Calculated properties

GeInO7ScSi in P1 / LDA (remark: doubtful: the cell and its end members may not have kept one structure) / enthalpy of mixing ΔH_mix from the C2 end members ScInSi2O7 and ScInGe2O7: 3.642 meV/atom
AsCa3N(001) slab in Pnma, 13.3 Å thick film / PBEsol+D3 (remark: doubtful: it includes the strain energy of another functional's geometry) / γ_surf: 1.21 J/m2
orthorhombic GeNi(001) slab, 11.5 Å thick film / PBEsol / near-Fermi-level density of states (DOS, window half-width ≈ 0.2 eV): 0.459 states/eV per atom
VWGe2Si2 in Cmmm / PET-OMat-S (machine-learned potential) / E_form: -0.18 eV per atom
MnV3Fe4Co4Si4 in P-43m / PET-OMat-S (machine-learned potential) / transverse sound velocity v_t of the polycrystalline aggregate: 3.711 km/s / Debye temperature from elastic wave velocities: 552.3 K
BNbO4 in I41/amd, neutral Nb monovacancy, cell size N_atoms = 36 / PBEsol / total magnetization of the cell: 5 μ_B / max. atomic spin moment m_s: 0.433 μ_B
CdPSe3 in R-3, sheet, 1 layer / rev-vdW-DF2 / CBM depth below vacuum: 4.50 eV
ordered Ta0.5Nb0.5C(11-20) slab in P-6m2, 9.1 Å thick film / r2SCAN (remark: doubtful: it includes the strain energy of another functional's geometry) / γ_surf: 2.57 J/m2